With DFT-PBEsol, we obtain for IrNi6Cu3Ag2 [Immm] a mass density of 10.96 g/cm3, a mean nearest-neighbor separation of 2.506 Å, an a-axis lattice constant of 3.622 Å, a unit cell dimension b of 7.168 Å, a length of lattice vector c of 11.10 Å and an average distance from Cu to its 12 nearest neighbors of 2.549 Å.

With DFT (r2SCAN), we obtain for Co3NiCu4 [Fmm2] a mass density of 9.088 g/cm3, a mean nearest-neighbor separation of 2.419 Å, an a-axis lattice constant of 4.899 Å, a unit cell dimension b of 8.219 Å, a length of lattice vector c of 8.889 Å and an average distance from Ni to its 12 nearest neighbors of 2.513 Å.

Calculations on In6Ga3BP4As6 [C2] with DFT (r2SCAN) yield a mass density of 5.144 g/cm3, a mean nearest-neighbor separation of 2.423 Å, an a-axis lattice constant of 5.741 Å, a unit cell dimension b of 29.05 Å, a length of lattice vector c of 5.740 Å and an interaxial angle β in the conventional cell of 90.19 °.

Calculations on Rb4In4PoTe3 [Cm] with DFT (r2SCAN) yield a mass density of 4.776 g/cm3, a mean nearest-neighbor separation of 3.211 Å, an a-axis lattice constant of 9.068 Å, a unit cell dimension b of 11.04 Å, a length of lattice vector c of 9.934 Å and an interaxial angle β in the conventional cell of 103.2 °.